Simulation summary

The complex formed by a S dopant on a N site and a N monovacancy in wurtzite GaN (charge 0, Cs symmetry) was studied in PBEsol at r2SCAN's lattice (remark: the structure may be metastable in r2SCAN), where its average S–Ga bond length over 3 bonds to the defect S equals 2.278 Å.